Simulation summary

formula & symmetry & system & functional & remark & net μ$_{spin}$ per cell [Bohr magnetons] & highest spin moment of any atom [Bohr magnetons] \\
\hline
ordered AlP$_{0.5}$As$_{0.5}$ & P1 & H$_{i}^{0}$, 32-atom supercell & DD-RSH-CAM & doubtful & 0.500 & 0.124 \\
scheelite-type CaMoO$_4$ & I4$_1$/a & Pd$_{Ca}$, sublattice concentration 1/4 & r2SCAN+rVV10 & - & 2 & 1.354 \\
La$_2$PoS$_2$ & P$\bar{3}$m1 & Bi$_{Po}$, sublattice concentration 1/6 & r2SCAN & - & 1 & 0.295 \\
O$_6$Pt$_2$RhZn & Cmmm & Au$_{Pt}$, sublattice concentration 1/6 & PBEsol & doubtful: the k-mesh, or the interpolation on it, may be too coarse & 0.115 & 0.032 \\
BiSb3Se4Te2 & - & As substituting for Te (next to 1 Bi and 5 Sb) in a sheet, 1 in 4 & PBEsol & doubtful: the moment doesn't fit the electron count, so bands are partly filled on this k-mesh & 0.775 & 0.084 \\
Sb2Se2Te & R-3m & V substituting for Sb, 1 in 14 & BEEF-vdW & - & 2 & 2.092 \\
AgAlS$_4$Si & I$\bar{4}$ & Sn$_{Al}$, sublattice concentration 1/5 & HLE16 & - & 0.996 & 0.214 \\
glaserite-type K$_3$O$_8$ScV$_2$ & - & Ba$_{K}$ (12-fold site), with 16.7% barium & PBEsol & doubtful: the moment doesn't fit the electron count, so bands are partly filled on this k-mesh & 0.628 & 0.133 \\